At the r²SCAN+rVV10 level, Ce-doped polar orthorhombic Hf0.5Zr0.5O2 (Pca2₁) with Ce on 6.25% of cation sites ((111) epitaxial film, +2% biaxial strain, alloy modeled by one Hf15Zr15Ce2O64 SQS) (remark: not checked against measurements) shows an ε_r^S (static, mean) of 26.7, an out-of-plane static relative permittivity of the film, strain-clamped of 25.3, an average high-frequency dielectric constant ε_∞ of 5.02, an ε_11^S (static, a = long axis) of 22.2, a static relative permittivity ε_r along the b axis at constant strain of 28.8 and an ε_cc(0) at fixed strain, c being the polar axis of 29.1.

At the LDA level, ZrO2 (T phase, P42/nmc symmetry) (on a (001) polar-phase template at 0% epitaxial strain, each phase in its own minimum-energy orientation) (remark: the same calculation in r2SCAN+rVV10 missed its lab check) shows an ε_r^S (static, mean) of 45.2, a strain-clamped static relative permittivity normal to the film, fourfold axis perpendicular to the film normal of 58.3, a minimum principal value of the static relative permittivity tensor at fixed strain of 19.4, an intermediate principal low-frequency dielectric constant at constant strain, ionic plus electronic of 57.9 and a largest eigenvalue of the static dielectric tensor at fixed strain of 58.3.

At the HSE06 level, monoclinic (P21/c) HfO2 with Zr on 50% of the cation sites (stress-free, one quasi-random Hf16Zr16O64 cell) shows an ε_r^S (static, mean) of 18.1, a minimum principal value of the static relative permittivity tensor at fixed strain of 15.2, an intermediate principal low-frequency dielectric constant at constant strain, ionic plus electronic of 18.6 and a largest eigenvalue of the static dielectric tensor at fixed strain of 20.4.

At the LDA level, monoclinic (P21/c) ZrO2 with Y on 6.25% of the cation sites, Ge on 3.12% of the cation sites and compensating vacancies on 1.56% of the O sites (stress-free, one quasi-random Zr29Y2GeO63 cell) shows an ε_r^S (static, mean) of 19.0, a minimum principal value of the static relative permittivity tensor at fixed strain of 15.9, an intermediate principal low-frequency dielectric constant at constant strain, ionic plus electronic of 19.7 and a largest eigenvalue of the static dielectric tensor at fixed strain of 21.3.

At the LDA level, Ga,F-codoped polar orthorhombic ZrO2 (Pca2₁) with Ga on 6.25% of cation sites and F on 3.12% of anion sites (σ = 0, single SQS configuration, Zr30Ga2O62F2) shows an ε_r^S (static, mean) of 24.8, an ε_11^S (static, a = long axis) of 21.5, a static relative permittivity ε_r along the b axis at constant strain of 26.1 and an ε_cc(0) at fixed strain, c being the polar axis of 26.9.

According to r²SCAN+rVV10, neodymium-doped HfO2, monoclinic P21/c polymorph, 6.25% cation-site substitution, 1.56% of O sites vacant as compensation (ε_xx = ε_yy = -2% referred to the polar phase's (001) plane, this phase's own lowest-energy orientation, one SQS realization, Hf30Nd2O63) (remark: not checked against measurements) has an ε_r^S (static, mean) of 17.1, a clamped out-of-plane static dielectric constant with the long axis normal to the film and the 2-fold axis in-plane of 15.0, an average high-frequency dielectric constant ε_∞ of 4.61, a minimum principal value of the static relative permittivity tensor at fixed strain of 14.7, an intermediate principal low-frequency dielectric constant at constant strain, ionic plus electronic of 17.8 and a largest eigenvalue of the static dielectric tensor at fixed strain of 18.7.

According to LDA, polar orthorhombic (Pca21) Hf0.5Zr0.5O2 with Zn on 3.12% of the cation sites and compensating vacancies on 1.56% of the O sites ((001) epitaxial film, 0% biaxial strain, alloy modeled by one Zr16Hf15ZnO63 SQS) (remark: not checked against measurements) has an ε_r^S (static, mean) of 23.0, an out-of-plane static relative permittivity of the film, strain-clamped of 24.3, an average high-frequency dielectric constant ε_∞ of 5.29, an ε_11^S (static, a = long axis) of 20.0, a static relative permittivity ε_r along the b axis at constant strain of 24.7 and an ε_cc(0) at fixed strain, c being the polar axis of 24.3.

At the r²SCAN+rVV10 level, polar orthorhombic (Pca21) HfO2 with Gd on 12.5% of the cation sites and compensating vacancies on 3.12% of the O sites ((001) film at -2% biaxial strain, one quasi-random Hf28Gd4O62 cell) (remark: not checked against measurements) shows an ε_r^S (static, mean) of 20.8, an out-of-plane static relative permittivity of the film, strain-clamped of 23.3, an average high-frequency dielectric constant ε_∞ of 4.64, an ε_11^S (static, a = long axis) of 18.5, a static relative permittivity ε_r along the b axis at constant strain of 20.7 and an ε_cc(0) at fixed strain, c being the polar axis of 23.3.

According to HSE06, t-phase HfO2 (space group P42/nmc) with 12.5 cation% La and 6.25 cation% W (σ = 0, single SQS configuration, Hf26La4W2O64) (remark: the same calculation in r2SCAN+rVV10 missed its lab check; the tetragonal cell is distorted, and is tetragonal only on average) has an ε_r^S (static, mean) of 35.9, a minimum principal value of the static relative permittivity tensor at fixed strain of 21.8, an intermediate principal low-frequency dielectric constant at constant strain, ionic plus electronic of 40.7 and a largest eigenvalue of the static dielectric tensor at fixed strain of 45.3.

According to LDA, perovskite SrZrO3 ((001) film at -3% biaxial strain, space group P21/m, pseudocubic axes a ≤ b, single domain at 0 K and fixed strain) (remark: not checked against measurements) has an isotropic average of the static dielectric tensor of 34.1, a static relative permittivity along the film normal of 48.9, a zero-frequency relative permittivity along a of 24.8, a static permittivity in the b direction of 28.5 and an ε_c(0) of 49.0.

At the PBEsol level, Al-substituted rutile TiO2 with interstitial hydrogen (8-f.u. supercell, 1 Al_Ti, 1 H_i) (lowest-energy config. found, film: (110), biaxial strain: +2%, SG P1, axes: ideal rutile with a ≤ b, single domain, const. strain, T = 0 K) (remark: the same calculation in r2SCAN+rVV10 missed its lab check; the cell is polar, so this may be a frozen ferroelectric's response; undoped rutile TiO2 comes out much too soft) shows an isotropic average of the static dielectric tensor of 136, a static relative permittivity along the film normal of 104, a zero-frequency relative permittivity along a of 95.0, a static permittivity in the b direction of 105 and an ε_c(0) of 207.

According to PBEsol, tetragonal (P42/nmc) HfO2 with Ti on 6.25% of the cation sites (stress-free, one quasi-random Hf30Ti2O64 cell) (remark: the same calculation in r2SCAN+rVV10 missed its lab check; the tetragonal cell is distorted, and is tetragonal only on average; the cell is held, and may deform if free) has an ε_r^S (static, mean) of 50.3, a minimum principal value of the static relative permittivity tensor at fixed strain of 20.6, an intermediate principal low-frequency dielectric constant at constant strain, ionic plus electronic of 59.2 and a largest eigenvalue of the static dielectric tensor at fixed strain of 71.1.